compound; space group; method; remark; Debye temperature (elastic) [K]
K4AgAuP2; C2/m; PBE+D3(BJ); -; 213.7
Hf₂ZrS₄Te₂; C2/m; r²SCAN+D3(BJ); -; 203.6
Li₂KAgF₄; I4̄; LDA; doubtful: it relaxed to a cell whose proportions differ from the given one's by over 8%; 289.1
LuThAl₆; P6̄m2; r²SCAN; -; 353.6
CoPd₂Ni; Cmmm; PET-OMat-S (machine-learned potential); -; 377.5
Y₄AlGaN₆; R3; PET-OMat-S+D3(BJ) (machine-learned potential); -; 369.8
Ge4TeS3; Pm-3m; GGA-PBEsol; -; 372.9
GaAlPSb; P222₁; r²SCAN; -; 357.4
CsRbO6Cl2; R3m; SevenNet-0 (machine-learned potential); -; 155.2
ZrHfGeSiO₈; Pmmm; SevenNet-0 (machine-learned potential); -; 586.2
Ni3P2Cl2; C2/m; GGA-PBE; -; 346.3
KRbHfCl₆; F4̄3m; GGA-PBEsol; -; 172.5
Mg₄SiGe; P4/mmm; GGA-PBE; -; 491.1
iron(III) tantalate (FeTaO₄); Cmcm; PET-OMat-S (machine-learned potential); -; 371.8
BaSrHfTiO6; Pmm2; SevenNet-0 (machine-learned potential); -; 484.3
InGaScAlO6; R3; MACE-MPA-0 (machine-learned potential); -; 582.1
In₄SeS₃; Pm3̄m; LDA; -; 204.6
In4Sb2AsP; P-42m; PBE+D3(BJ); doubtful; 194.5
Cu₂GaAlO₄; Pnnm; MACE-MPA-0+D3(BJ) (machine-learned potential); -; 507.6
NaTh3; Pm-3m; GGA-PBEsol; -; 160.3
RbKSn₂O₃; R3̄m; LDA; -; 263.4
Pd2Se2TeS; P21; PET-OMAD-S (machine-learned potential); -; 213.8
Cd₄Hg₂SeS₅; P3m1; PET-OMat-S (machine-learned potential); -; 193.4
NiZnSe₂; R3̄m; GGA-PBE; -; 274.5